Computed values

Formula  Symmetry  Functional  Magnetic moment per atom [μ_B/atom]
Ba<sub>3</sub>FeO<sub>9</sub>Sn<sub>2</sub>  P-3m1  GGA-PBEsol  0.3